HSE06 predicts that Zn2Al3GaO8 (R-3m, no. 166) (remark: doubtful: it includes the strain energy of another functional's geometry) has an energy of mixing ΔE_mix (reference states: ZnGa2O4 and ZnAl2O4, both in space group Fd-3m) of 5.662 meV atom⁻¹.
LDA gives ZnAlGaO4 (Imma, no. 74) (remark: doubtful: it includes the strain energy of another functional's geometry) an energy of mixing ΔE_mix (reference states: ZnGa2O4 and ZnAl2O4, both in space group Fd-3m) of 7.445 meV atom⁻¹.